Simulation summary

Calculations on BST50 (space group Amm2) ((001)-plane biaxial strain: +3%) with DFT-PBEsol yield a maximum first-shell bond length around strontium of 2.877 Å and a strain along the (001) plane normal of -1.496 %.

With DFT-PBE, we obtain for SrTiPt2Ga2 (space group Imm2) (at 1 GPa) a maximum first-shell bond length around strontium of 3.824 Å and a relative change in volume ΔV/V_0 of -1.181 %.

With DFT-PBEsol, we obtain for BaSrRu2O6 (space group Amm2) ((001)-plane biaxial strain: -1.2%) a maximum first-shell bond length around strontium of 2.573 Å and a strain along the (001) plane normal of 1.224 %.

Calculations on Sr2HfTiO6 (space group Amm2) (-1.5% uniaxial strain along [010]) with DFT-PBEsol yield a maximum first-shell bond length around strontium of 3.104 Å and a mean ε_trans of 0.391 %.

Calculations on Sr3AlAs3 (space group Cmce) (-3% strain applied along the [100] axis) with DFT-r2SCAN yield a maximum first-shell bond length around strontium of 3.662 Å and a mean ε_trans of 0.734 %.

With DFT-PBEsol, we obtain for SrPbTi2O6 (space group Pmm2) a maximum first-shell bond length around strontium of 2.908 Å.

Calculations on SrPbCuO3 (space group Imm2) (under 2.5 GPa) with DFT-PBEsol yield a maximum first-shell bond length around strontium of 2.615 Å and a relative change in volume ΔV/V_0 of -2.209 %.

Calculations on strontium iodide (space group Pnma) (-0.75% strain applied along the [100] axis) with DFT-PBE yield a maximum first-shell bond length around strontium of 3.489 Å and a mean ε_trans of 0.220 %.

With DFT-PBE, we obtain for Sr2ZrO4 (space group Pbam) ((010)-plane biaxial strain: +0.5%) a maximum first-shell bond length around strontium of 2.962 Å and a strain along the (010) plane normal of -0.521 %.

Calculations on Sr2ZrTiO6 (space group Pmm2) (at 4 GPa) with DFT-r2SCAN yield a maximum first-shell bond length around strontium of 3.096 Å and a relative change in volume ΔV/V_0 of -2.477 %.

With DFT-PBE, we obtain for potassium strontium vanadate (space group Pnma) a maximum first-shell bond length around strontium of 2.740 Å.

With DFT-PBE, we obtain for SrMgH4 (space group Cmc21) (under 4 GPa) a maximum first-shell bond length around strontium of 2.677 Å and a relative change in volume ΔV/V_0 of -8.986 %.